Simulation summary

With r2SCAN meta-GGA, we obtain for Zr3CoGe3 in No. 12 a zirconium 4d density of states at the Fermi energy per eV per zirconium atom of 0.57, a cobalt 3d density of states at the Fermi energy per eV per cobalt atom of 0.80, a germanium 4s density of states at the Fermi energy per eV per germanium atom of 0.009 and a germanium 4p density of states at the Fermi energy per eV per germanium atom of 0.11.
With r2SCAN meta-GGA, we obtain for Ca2MgAg4Al3 in No. 115 a calcium 3d density of states at the Fermi energy per eV per calcium atom of 0.52, a silver 4d density of states at the Fermi energy per eV per silver atom of 0.063 and an aluminum 3p density of states at the Fermi energy per eV per aluminum atom of 0.77.
Calculations on Ni5GaP in No. 123 with r2SCAN meta-GGA yield a nickel 3d density of states at the Fermi energy per eV per nickel atom of 0.14, a gallium 4s density of states at the Fermi energy per eV per gallium atom of 0.029, a gallium 4p density of states at the Fermi energy per eV per gallium atom of 0.096 and a phosphorus 3p density of states at the Fermi energy per eV per phosphorus atom of 0.084.
With r2SCAN+rVV10, we obtain for FePtTe4 in No. 10 an iron 3d density of states at the Fermi energy per eV per iron atom of 0.90, a platinum 5d density of states at the Fermi energy per eV per platinum atom of 0.13, a tellurium 5s density of states at the Fermi energy per eV per tellurium atom of 0.012 and a tellurium 5p density of states at the Fermi energy per eV per tellurium atom of 0.30.
With r2SCAN meta-GGA, we obtain for CoIr5 in No. 38 a cobalt 3d density of states at the Fermi energy per eV per cobalt atom of 1.04 and an iridium 5d density of states at the Fermi energy per eV per iridium atom of 0.90.
With r2SCAN meta-GGA, we obtain for EuCd2P2 in No. 164 a europium 5d density of states at the Fermi energy per eV per europium atom of 0.014, a europium 4f density of states at the Fermi energy per eV per europium atom of 0.058, a cadmium 4d density of states at the Fermi energy per eV per cadmium atom of 0.00 and a phosphorus 3p density of states at the Fermi energy per eV per phosphorus atom of 0.008.
With r2SCAN meta-GGA, we obtain for W4Cr in No. 87 a tungsten 5d density of states at the Fermi energy per eV per tungsten atom of 0.33 and a chromium 3d density of states at the Fermi energy per eV per chromium atom of 0.66.
Calculations on Zr6FeCo5 in No. 65 with r2SCAN meta-GGA yield a zirconium 4d density of states at the Fermi energy per eV per zirconium atom of 0.60, an iron 3d density of states at the Fermi energy per eV per iron atom of 0.34 and a cobalt 3d density of states at the Fermi energy per eV per cobalt atom of 0.20.